## HRbS (space group P2_1/m)
a fit to the RPA's screening (on r²SCAN's bands) results
screening parameter μ: 1.19 Å⁻¹

## Na2(NO3)Br (space group Pnma)
r²SCAN+rVV10 results
E_f: -1.24 eV atom⁻¹

## Cs2Te2 (space group Pbam)
r²SCAN+rVV10 results
Fröhlich cooling rate of a hot hole: 0.491 eV/ps
mean time between polar-phonon emission events for a hot hole: 7.5 fs
hot-hole mass: 0.952 m0
Pekar factor 1/ε∞ − 1/ε_0 for hot-carrier cooling: 0.0742

## NaRe2O6 (space group Fm-3m), wavelength: 633, thickness: 10
r²SCAN, from the optical spectrum results
Drude plasma energy ħω_p: 6.10 eV

## K2SeTe2Ti (space group Cmc2_1)
r²SCAN+rVV10 results
net magnetic moment μ: 0.00 μB per atom

## F6HfHg3Te2 (space group P-3m1)
optB86b-vdW results
volume: 22.3 A^3/atom

## As4BaKRu4 (space group Cmmm)
r²SCAN results
width of the photon-energy interval showing hyperbolic behaviour: 0.00 eV
C*: 4
L*: 71
a* value: 3
yellowness (b*): 2
minimum ħω_p over polarizations: 2.18 eV

## AlGaLi (space group I4mm)
r²SCAN results
volume: 16.4 A^3/atom

## N4SiTh2 (space group Fddd)
r²SCAN results
volume: 15.0 A^3/atom

## CdIn6Rb (space group P4/mmm)
r²SCAN+rVV10 results
E_f: -0.16 eV atom⁻¹

## BiHgK (space group P-6m2)
r²SCAN+rVV10 results
volume: 36.8 A^3/atom

## Cl2GeLa2 (space group R-3m), temperature: 300
r²SCAN+D4 results
four-phonon contribution to the total scattering rate of heat-carrying phonons at 300 K (BTE, r2SCAN): 8 %
phonon mean free path at 50% cumulative lattice thermal conductivity at 300 K (BTE, r2SCAN): 35.2 nm

## PtTe (space group P6_3/mmc)
r²SCAN+rVV10 results
crystal density: 12.39 g/cm3
E_hull (compound itself excluded from the hull): 184 meV per atom
cohesion energy: 4.50 eV atom⁻¹
electronic density of states at the Fermi level N(EF): 0.56 per eV per atom

## Cs2InCl4 (space group C2/m)
r²SCAN+rVV10 results
net magnetic moment μ: 0.00 μB per atom

## AuSbTe3 (space group R3m)
optB86b-vdW results
crystal density: 8.26 g/cm3
E_hull (compound itself excluded from the hull): 41 meV per atom
electronic density of states at the Fermi level N(EF): 0.64 per eV per atom

## La7Th8Al5 (space group P4/m)
r²SCAN results
E_f: -0.14 eV atom⁻¹

## OsTa (space group Pm-3m)
r²SCAN results
volume: 15.9 A^3/atom

## RbBrF2 (space group R-3m)
r²SCAN+rVV10 results
volume: 20.0 A^3/atom

## BaCdOTe (space group Cmc2_1)
r²SCAN results
crystal density: 5.61 g/cm3
E_hull (compound itself excluded from the hull): 38 meV per atom
cohesion energy: 3.76 eV atom⁻¹

## Bi4HgI2S2 (space group C2/m)
r²SCAN+D4 results
electron density-of-states effective mass: 0.37 m0
closest approach in energy of the next band to the lowest conduction band in the vicinity of the CBM: 0.20 eV
minimum directional electron effective mass: 0.16 m0
m*e along the heaviest axis: 0.99 m0
energy of the next band above the CBM at the same k-point, relative to the CBM: 0.39 eV
hole density-of-states effective mass: 3.76 m0

## BaCu2O2 (space group I4_1/amd)
r²SCAN results
four-phonon contribution to the total scattering rate of heat-carrying phonons at 300 K (BTE, r2SCAN): 15 %

## AlPS4 (space group P-42c)
r²SCAN results
E_f: -0.70 eV atom⁻¹

## CuAuSn (space group Pnma)
r²SCAN results
crystal density: 11.40 g/cm3
cohesion energy: 3.60 eV atom⁻¹
electronic density of states at the Fermi level N(EF): 0.29 per eV per atom

## delafossite AgO2Sc (space group R-3m)
HSE06, of the electrons alone, at long wavelengths results
optical birefringence: 0.085
refractive index: 2.188